First-principles data

* Ba6SnO8 [Fm-3m, #225], biaxially strained by -3% in the (001) plane: PBEsol (remark: doubtful: two programs disagree under PBEsol) E_strained − E_unstrained 20.56 meV per atom
* C6H14N4O6 [P21/c, #14], +4.5% biaxial strain in (100), no Poisson relaxation: rVV10 E_strained − E_unstrained 4.784 meV per atom, direction-averaged in-plane stress σip (positive for tension) 1.613 GPa
* MgCd2Hg2Te5 [I-4m2, #119], -2% [001] uniaxial strain: PET-MAD-S 1.6 (machine-learned potential) E_strained − E_unstrained 0.662 meV per atom, uniaxial tensile stress (negative in compression) -0.308 GPa
* Cd3Hg2ZnTe6 [Cm, #8], biaxially strained by -1.5% in the (001) plane: r²SCAN E_strained − E_unstrained 3.598 meV per atom, direction-averaged in-plane stress σip (positive for tension) -1.061 GPa
* W2MoCo2Ni7 [C2/m, #12], biaxially strained by -4.5% in the (010) plane: CHGNet 0.3.0 (machine-learned potential) E_strained − E_unstrained 45.60 meV per atom, direction-averaged in-plane stress σip (positive for tension) -13.12 GPa
* RhPt2AlGa [Cmmm, #65], biaxially strained by +2.4% in the (100) plane: MACE-MPA-0 (machine-learned potential) E_strained − E_unstrained 10.74 meV per atom, direction-averaged in-plane stress σip (positive for tension) 4.982 GPa
* RhCo3Ni2Ga6 [I4/mmm, #139], biaxially strained by +3% in the (110) plane: SevenNet-0 (machine-learned potential) E_strained − E_unstrained 6.204 meV per atom, direction-averaged in-plane stress σip (positive for tension) 2.838 GPa
* In3Ga3PSb5 [Pm, #6], +0.8% [001] uniaxial strain: PBEsol E_strained − E_unstrained 0.480 meV per atom, uniaxial tensile stress (negative in compression) 0.683 GPa